Computed values

DFT-LDA run on Ga5Al3N3Sb3As2 in P3m1, trigonal finished: computed band gap E_g = 0.00 eV
DFT (PBEsol) run on Mg2ZnO3 in Immm, orthorhombic, N_O center (site 1 of 2), 1 in every 15 substituted finished: ΔE_sub = 5.29 eV